Calculated properties

r²SCAN+rVV10 run on 2H-TaS2 (space group P63/mmc), Cl substituting for S, 1 in 16 (remark: doubtful: the cells may differ in a second way, such as a distortion that only some of them made, so their differences needn't come from the stated change) finished: DOS near E_F (about ±0.4 eV) = 0.469 states/eV per atom
HSEsol run on Te3As4 (space group R-3m, no. 166) (remark: doubtful) finished: DOS near E_F (about ±0.4 eV) = 0.173 states/eV per atom